Calculated properties

compound; space group; case; functional; remark; result
fluorinated monoclinic ZrO2(-111) at a coverage of 18.0 F nm⁻²; -; recoil ejection of F from the surface, kick along the outward normal to the F atom, which has 2 F-Zr bonds to the surface and lies 0.86 Å below the highest atom, 1.33 nm² cell at 0 K; r²SCAN molecular dynamics; not checked against measurements; "recoil energy at the ejection threshold 7.73 eV; threshold recoil energy normalized to the frozen-atom removal energy 1.12"
bond-breaking step HCOOH* → CHOH* + oxygen adatom on rhodium (111) with a preadsorbed PF3 density of 3.0 nm⁻²; -; 1.01 nm² cell; harmonic transition-state theory on rev-vdW-DF2; "this method missed its lab check on clean surfaces' barriers; an adsorbed state may be short-lived; the barrier may be too high, as the path starts above the reactants' lowest state"; log10 of the reverse reaction rate per site in s⁻¹ at unit coverages and 300 °C 5.7
amorphous InZnO_x (In/Zn = 2/1); -; "O atom (bonded to 1 In and 3 Zn; 3.90 Å from the defect) at an O vacancy (charge +2; the missing O was bonded to 2 In and 1 Zn; nearest metals In at 2.4 Å, Zn at 2.6 Å, In at 2.8 Å, In at 3.0 Å and In at 3.1 Å)"; HSE06 on r²SCAN geometries; "such values missed their lab check; a learned potential made the glass"; ¹⁷O NMR quadrupolar coupling parameter C_Q -3.24 MHz
wurtzite gallium mononitride; P6_3mc, no. 186; complex of an iron-on-gallium substitution and an aluminum-on-gallium substitution, net spin 5 μB at charge 0 and 4 μB at charge -1; DD-r²SCAN; such values missed their lab check; 0 K emission peak width (FWHM) for capture of a VBM hole by the -1 charge state 0.48 eV
MgZn3Se4; P-43m, no. 215; iron at an interstitial site, an ordered alloy; hybrid DFT (HSE06); "a lower state may be missing; less sure for a partly filled d or f shell; the host's gap may be too narrow; this method missed its lab check"; "ε(+2/+1) − Ev 1.30 eV; Ec − ε(+2/+1) 1.34 eV"
amorphous GaZnO_x (Ga/Zn = 5/1); -; "O atom (bonded to 1 Ga and 2 Zn; 3.92 Å from the defect) at interstitial H (charge +1; as a hydroxyl; nearest metals Ga at 2.3 Å, Zn at 2.3 Å, Ga at 2.6 Å, Ga at 2.7 Å and Ga at 2.8 Å)"; HSE06 on r²SCAN geometries; "such values missed their lab check; a learned potential made the glass; includes a lasting rearrangement of the glass"; ¹⁷O NMR quadrupolar coupling parameter C_Q 5.54 MHz
clean Ir(111) surface; -; "band of the rock of CH3 bonded to C (mixed with the twist of CH2 bonded to C and Ir; the 3rd highest in wavenumber of 3 such; one mode per cell) at the reacting site after the step ZnEt* → Zn* + Et* (earlier: ZnEt2 dissociates at its bond to Et), 1.0 nm² cell"; rev-vdW-DF2; "not checked against measurements; the product may have lower forms"; absolute IR intensity A per cell (E-field perpendicular to the surface) 0.0 km/mol
HfZrO4 (hafnium zirconate); Pc, no. 7; complex of a lanthanum-on-zirconium substitution and a lanthanum-on-hafnium substitution, polar orthorhombic phase, Hf and Zr in alternate (001) planes, charge -1, spin 1/2, about C1 symmetry, nucleus: Zr with 7 O at 2.03 to 2.26 Å, 2.26 Å from the atom with the most spin; hybrid DFT (HSE06); "this charge is never the stable one; the defect's images may have set the spin's place"; "⁹¹Zr nuclear quadrupole coupling constant (NQCC) -34.7 MHz; nuclear quadrupole coupling asymmetry η 0.38; Voronoi atomic spin population ρ -0.004 electrons; site-projected net spin of s character (PAW sphere) -0.001 electrons; d-orbital spin population in the atom's PAW sphere -0.004 electrons"
a-In–Ga–Zn–O with cation ratio In:Ga:Zn = 3:2:1; -; "Zn atom (bonded to 4 O; 3.09 Å from the defect) at an O vacancy (charge +2; the missing O was bonded to 1 In, 1 Ga and 2 Zn; nearest metals Ga at 2.3 Å, Zn at 2.3 Å, Zn at 2.5 Å, In at 2.6 Å and Zn at 3.1 Å)"; HSE06 on r²SCAN geometries; "such values missed their lab check; a learned potential made the glass"; C_Q(⁶⁷Zn) 28.4 MHz
freestanding (-111)-oriented monoclinic Hf0.5Zr0.5O2 (P21/c) thin film with a thickness of 6 cation layers; -; Hf and Zr in alternate planes, with 2 H2O taken up on each face, doped with 1 Si for Hf per 44 Å² cell, dopants in the second cation layer at the face with the higher vacuum level before doping; r²SCAN+rVV10; not checked against measurements; "average effective coordination number (ECN) of silicon atoms 4.0; average nearest-neighbor bond length of Si 1.628 angstrom; avg. Si partial charge (Bader) 3.21 e; mean per-bond change in bond vector at large distances from the dopants 0.03 angstrom"
Al3O3N glass; -; one N2 molecule, at one cell's lowest site, centred 2.53 Å from the nearest atom of the undisturbed glass, closest contact N to O 2.59 Å; rev-vdW-DF2 on r²SCAN+rVV10 geometries; "not checked against measurements; a learned potential made the glass; bonds of the glass change; for the intact gas, which may also react with the glass"; binding energy of the dissolved species in the host (free gas as zero, negative if bound) 1.18 eV
amorphous InGaO_x (In/Ga = 3/1); -; "Ga atom (bonded to 4 O; 3.80 Å from the defect) at an O vacancy holding one H (charge +1; as H on metal; the missing O was bonded to 2 In and 2 Ga; nearest metals Ga at 1.9 Å, In at 2.3 Å, Ga at 2.4 Å, In at 2.5 Å and Ga at 3.4 Å)"; DFT (r2SCAN); "not checked against measurements; a learned potential made the glass; the structure isn't a minimum in HSE06; includes a lasting rearrangement of the glass; without the cell's charged background, about 0.2 eV higher per unit of positive charge; with the core hole its sign may differ"; "initial-state Ga 1s core-level binding energy shift relative to the Ga average in the defect-free film -0.28 eV; initial-state Ga 1s core-level binding energy shift relative to the same atom in the defect-free structure 0.02 eV"
clean Cu(111) surface; -; "surface Cu atom (bonded to 3 Cu, and to C of the adsorbate; 1.9 Å above the adsorbate-free surface's top heavy atom) beside the adsorbed product of the step AlMe* → Al* + Me* (earlier: AlMe3 monomer dissociates at its bond to Me, then the fragment gives Me to the face), coverage 1.14 per nm²"; PBEsol ΔSCF on r²SCAN+rVV10 geometries; "its lab check passed, but had no case like this; the product may have lower forms"; "EB(Cu 2p3/2) (EF = 0, calibrated to one experimental line) 932.12 eV; Cu 2p3/2 CLS relative to the substrate component -0.69 eV"
HfO2 (hafnium(IV) oxide); Pca2_1, no. 29; complex of hydrogen at an interstitial site and a carbon-on-oxygen substitution, charge +3, at a 3-fold site of O, C1 symmetry, atom: the defect's C, with 1 H, 2 O and 3 Hf as neighbours; DFT (r2SCAN); -; "single-atom spring constant k_max along the stiffest direction with all other atoms clamped 46.2 eV/Å²; middle eigenvalue of the on-site force-constant matrix with all other atoms held fixed 30.5 eV/Å²; minimum principal value of the onsite force-constant tensor Φii (all other atoms clamped) 24.3 eV/Å²"
acid–base equilibrium [Y(C2H7O7P2)(H2O)6]²⁺ ⇌ H⁺ + [Y(C2H6O7P2)(H2O)6]⁺ in aqueous medium; -; ligand, in any protonation state: 1-hydroxyethane-1,1-diphosphonate; ωB97M-V/SMD//B3LYP-D4 with 12 explicit outer waters; "this method missed its lab check; the method's mean absolute error on like measurements is 1.6 log units"; "pKa (25 °C) -1.6; standard Gibbs free energy of reaction at 25 °C -9.0 kJ mol⁻¹"
bare β-Si3N4(0001); -; Zr atom (bonded to 4 N, and to 3 N of the surface) of intact adsorbed Zr(NEtMe)4, coverage 0.67 per nm²; PBEsol ΔSCF on r²SCAN+rVV10 geometries; "its lab check passed, but had no case like this; the surface is metastable, as it has a lower form; partly dissociated, with a bond stretched by over 18%; its calibration, in a metal, may not carry over; less sure for a transition metal in a compound"; EB(Zr 3d5/2) (adsorbate-free surface E_vac = 0, calibrated to one experimental line) 186.74 eV
δ-phase ZnCl2(100); -; ligand transfer Cl* + Sn(acac)2 → acac* + SnCl(acac), which hands acac to a top Zn atom (originally bonded to 4 Cl), 1.82 nm² cell; r²SCAN+rVV10; the product has a lower form; bond length of the newly formed O–Zn bond in the product state 1.98 angstrom
GaAs; F-43m; interstitial H at the As core of the Lomer edge dislocation, Burgers vector 1/2⟨110⟩, line along ⟨110⟩, glide plane (001), core structure: 5/7 ring, one defect per 16.0 Å of line; DFT (r2SCAN); "not checked against measurements; the crystal between the cell's cores is strongly sheared"; +1/-1 charge-state transition energy in the bulk crystal, away from the dislocation, referenced to the bulk valence band edge 0.70 eV
Ir in place of one Pt atom 4.6 Å below the Pt(111) surface; -; -; r²SCAN+rVV10 on rescaled rev-vdW-DF2 geometries; the same calculation in rev-vdW-DF2 missed its lab check on pure metals; E_sub (Ir replacing Pt, solid Ir and Pt as references) 0.22 eV
Zn4SeS3; P-43m; Pt on Zn's site, an ordered alloy; DD-RSH-CAM; "spin-orbit coupling matters here, and is left out; less sure for a partly filled d or f shell; a charge may not be stable"; "ε(+2/+1) − Ev 0.03 eV; Ec − ε(+2/+1) 3.67 eV"
N vacancy with added O near the interface of SiO2 on Si3N4 (model 2); -; 0.0 Å into the amorphous Si3N4 from interface 1; DFT (r2SCAN); "one site in one model; its rebonding leaves an atom further out short of a bond; not checked against measurements"; "detachment energy of oxygen as a free atom, with the charge state staying at +1 8.10 eV; O binding energy with EF at the valence band edge of a-Si3N4 (free-atom reference, positive = bound) 8.10 eV"
gaseous W(CO)2(NO); -; name: dicarbonyl(nitrosyl)tungsten; G0W0@ωB97X-D3(BJ)//ωB97X-D3(BJ); not checked against measurements; "vertical ionization energy from occupied level 13 (counted from the HOMO, degenerate levels as one) 21.6 eV; vertical ionization energy from occupied level 14 (counted from the HOMO, degenerate levels as one) 33.8 eV; vertical ionization energy from occupied level 15 (counted from the HOMO, degenerate levels as one) 34.7 eV"
a shorted capacitor of polar (Pca21) Hf0.5Zr0.5O2 (001) between Mo(110) electrodes; -; 8 cation planes thick, ordered alloy, bcc Mo strained to fit the film, abrupt single-domain model, polarization counted from cubic fluorite, with Al in place of the metal of the electrode's first plane at its top interface, polarized away from the top interface; r²SCAN+rVV10; "not checked against measurements; an electrode reconstructed"; Ez in the film (+z along the out-of-plane polarization) 1.1 MV/cm
zinc-blende InP; F-43m; O on P's site next to a vacancy of In, charge -1, spin 1/2, about Cs symmetry, nucleus: In with 4 P at 2.54 to 2.58 Å, 2.55 Å from the atom with the most spin, mean of 2 alike; PBEsol on HSE06 geometries; the isotropic part lacks core polarization; "¹¹⁵In isotropic hyperfine constant -66.9 MHz; ¹¹⁵In anisotropic HF coupling A_aniso (A∥ = A_iso + 2A_aniso) 3.07 MHz"
dried amorphous SiO2 substrate with exposed, strained silicon sites and 1.4 × 10¹⁴ free OH groups per cm²; -; "N atom (bonded to 2 H and C, and to Si of the surface; donating an H bond to O) of intact adsorbed (3-aminopropyl)triethoxysilane, coverage 0.69 per nm²"; HSE06 ΔSCF on r²SCAN+rVV10 geometries; "not checked against measurements; one small patch, and a learned potential made the glass; the surface is metastable, as it has a lower form"; core-level N 1s binding-energy shift (relative to N bonded to 2 H and C in gaseous APTES) 2.46 eV
C on Si's site near the interface of nitrided SiO2 on the polar faces of 4H-SiC; -; 0.9 Å into the amorphous SiO2 from interface 2, the C face, (000-1), of 4H-SiC against nitrided SiO2, at a site bonded to 1 C + 3 O, Fermi level at the VBM of 4H-SiC, against graphite and Si; DFT (r2SCAN); "one site in one model; its depth differs with its charge; not checked against measurements"; "formation energy, charge state +1 5.95 eV; formation energy, charge state -1 9.00 eV"
rock-salt TaC; Fm-3m; Pd on Ta's site; RPBE; not checked against measurements; isotropic elastic dipole (positive for lattice expansion) 3.2 eV
surface reaction CCCC(CF2)O* → CCCC(CF)O* + F* over θ-CuAl2(101) (Al/Cu termination); -; -; rev-vdW-DF2; -; "C–F distance in the transition state, breaking bond 1.77 angstrom; absolute value of the transition-state imaginary frequency, frozen slab 97 cm⁻¹; total net Bader charge of the adsorbed species in the TS geometry -3.17 e; ZPE correction to the forward barrier -0.08 eV"
amorphous In-Ga-Zn oxide (In:Ga:Zn = 5:1:6); -; "In atom (bonded to 5 O and 1 H; to 6 O without the defect; 1.84 Å from the defect) at an O vacancy with one H 2.7 Å away (charge -1; as H on metal; the missing O was bonded to 1 In and 3 Zn; the metals nearest to the vacant site are Zn at 1.6 Å, Zn at 1.8 Å, In at 2.0 Å, Zn at 2.2 Å and Zn at 3.1 Å)"; DFT (r2SCAN); "not checked against measurements; a learned potential made the glass; it may ionize in a larger cell; metals trap two of the electrons, and in HSE06 such forms are almost never as stable as charge +1; without the cell's charged background, about 0.2 eV higher per unit of positive charge; with the core hole its sign may differ"; "initial-state In 1s core-level binding energy shift relative to the In average in the defect-free film -0.15 eV; initial-state In 1s core-level binding energy shift relative to the same atom in the defect-free structure 0.26 eV"
4H-SiC(000-1) with one H per top C atom, after an uptake of 1.0 O nm⁻²; -; reaction 1/2 O2(g) → O(surface), 0.98 nm² cell; rev-vdW-DF2//r²SCAN+rVV10; "r2SCAN+rVV10 missed its lab check on metals; a rebuilt layer, which a real surface needn't reach; on the hexagonally stacked one of this polytype's two terraces"; mean ΔE_rxn from zero up to this coverage -1.89 eV
amorphous GaZnO_x (Ga/Zn = 1/2); -; Zn atom (bonded to 5 O at 1.98 to 2.26 Å), defect-free, quenched sample 4; r²SCAN with semicore states; "such values missed their lab check; a learned potential made the glass"; C_Q(⁶⁷Zn) 11.6 MHz
wurtzite aluminium nitride; -; complex of a silicon-on-aluminum substitution and a sulfur-on-nitrogen substitution, charge +1, spin 1/2, about Cs symmetry, nucleus: N with 1 Si at 1.78 Å and 3 Al at 1.93 Å, 1.78 Å from the atom with the most spin; PBEsol on HSE06 geometries; -; "¹⁴N isotropic hyperfine coupling constant 28.4 MHz; ¹⁴N anisotropic hyperfine constant b (A∥ = a + 2b) 1.72 MHz; ¹⁴N nuclear quadrupole coupling constant 1.00 MHz; Voronoi atomic spin population ρ 0.048 electrons"